## K2(H2O2)(C2O4) (C2/c)
r2SCAN results
electron band mass: 8.20 mₑ

## C4H18N2O9P2Zn (P-1, No. 2)
r2SCAN+rVV10 results
electron band mass: 1.00 mₑ

## VUF6 (Fm-3m, No. 225)
r2SCAN+U results
electron band mass: 24.00 mₑ

## C6H8Cl2O4Pb2 (P2_1/c, No. 14)
r2SCAN+rVV10 results
electron band mass: 1.20 mₑ

## SnPb7Te8 (Fm-3m, No. 225)
r2SCAN+rVV10 results
electron band mass: 0.21 mₑ

## PuBaNa2Cl8 (P2/m, No. 10)
r2SCAN+rVV10 results
electron band mass: 9.40 mₑ

## Pt2NaSe3 (P6_3mc, No. 186)
r2SCAN results
electron band mass: 0.49 mₑ

## Ra3Sb2S8 (P-3m1, No. 164)
r2SCAN+rVV10 results
electron band mass: 0.47 mₑ

## YBr2Cl (C2/m)
r2SCAN+rVV10 results
electron band mass: 1.50 mₑ

## SmCeTl2S4 (P2/m, No. 10)
r2SCAN+rVV10 results
electron band mass: 4.10 mₑ

## KPdPuS3 (Cmcm)
r2SCAN results
electron band mass: 6.80 mₑ

## InKSbH (R3m, No. 160)
r2SCAN+rVV10 results
electron band mass: 0.10 mₑ